First-principles data

cubic ZrAuCuZn in F-43m, cubic by HSE06 hybrid DFT -> volume 16 Å³ per atom
monoclinic Ge6S5Se in C2/m, monoclinic by PET-MAD-S 1.6 (machine-learned potential) -> volume 20 Å³ per atom
triclinic Mg2ZnCd3Se4Te2 in P1, triclinic by PET-OMAD-S (machine-learned potential) -> energy of formation -0.7 eV per atom
orthorhombic NiCu3 in Pmmm, orthorhombic by PET-OMat-S (machine-learned potential) -> energy relative to the I4/mmm structure 0.39 meV/atom
triclinic YZr4O9 in P1, triclinic, at 7.5 GPa by MS-PBEl -> density of states within about 0.4 eV of the Fermi level 0.270 states/eV per atom
monoclinic Na4GaICl4 in C2/m, monoclinic by GGA-PBEsol -> energy of formation -1.5 eV per atom
orthorhombic BaZnO2 (barium zincate) in Cmcm, orthorhombic, at 15 GPa by PET-OMat-S (machine-learned potential) -> mean lattice thermal conductivity at 300 K 7.586 W/(m K), mean lattice thermal conductivity at 300 K with a single isotope of each element 7.682 W/(m K)
orthorhombic Ag2CdGeSe2Te2 in Fmm2, orthorhombic, on the lattice of Ag2CdSiSe2Te2 by HSE06 hybrid DFT -> calculated band gap 0.5 eV